DFT results

Formula	Space group	System	Theory	Remark	²⁹Si isotropic hyperfine coupling constant [MHz]	A_dip(²⁹Si) (A∥ = A_iso + 2A_dip) [MHz]
4H-SiC	P63mc	B on C's site next to interstitial H, 4H polytype, charge -1, spin 1/2, on the quasi-cubic site of C, about Cs symmetry, nucleus: Si with 3 C at 1.89 to 1.91 Å and 1 B at 1.93 Å, 2.9 Å from the atom with the most spin, mean of 2 alike	r2SCAN on HSE06 geometries	this charge is never the stable one; the isotropic part lacks core polarization	-17.3	-4.80
diamond cubic Si	Fd-3m	Al on Si's site next to Pt on Si's site, charge 0, spin 1/2, about C1 symmetry, nucleus: Si with 4 Si at 2.34 to 2.35 Å, 6.12 Å from the atom with the most spin, mean of 2 alike	PBEsol on HSE06 geometries	the isotropic part lacks core polarization	-19.6	-4.15